First-principles data

HSE06 run on monoclinic HfO2 (space group P2_1/c, #14), La–Al defect pair (La_Hf–Al_Hf), charge -1, spin 1/2, about C1 symmetry, nucleus: Hf with 7 O at 2.02 to 2.32 Å, 2.13 Å from the atom with the most spin (remark: this charge is never the stable one) finished: site spin magnetisation (Voronoi-cell integration) = -0.017 electrons, atomic s spin population ρ_s (PAW sphere) = -0.001 electrons, atomic p spin population ρ_p (PAW sphere) = -0.001 electrons, atomic d spin population ρ_d (PAW sphere) = -0.016 electrons
r²SCAN on HSE06 geometries run on 4H-SiC (space group P63mc), C on Si's site next to S on C's site, 4H polytype, charge +1, spin 1/2, on the hexagonal site of C and the quasi-cubic site of Si, about Cs symmetry, nucleus: Si with 4 C at 1.87 to 1.89 Å, 2.61 Å from the atom with the most spin, mean of 2 alike finished: site spin magnetisation (Voronoi-cell integration) = 0.032 electrons
HSE06 run on Si, Zn–Te defect pair (Zn_Si–Te_Si), charge +1, spin 1/2, about Cs symmetry, nucleus: Te with 3 Si at 2.58 to 2.59 Å and 1 Zn at 2.69 Å, part of the defect, 3.94 Å from the atom with the most spin (remark: probably depends on the cell's size) finished: site spin magnetisation (Voronoi-cell integration) = 0.004 electrons, atomic s spin population ρ_s (PAW sphere) = -0.001 electrons, atomic p spin population ρ_p (PAW sphere) = 0.001 electrons, atomic d spin population ρ_d (PAW sphere) = 0.002 electrons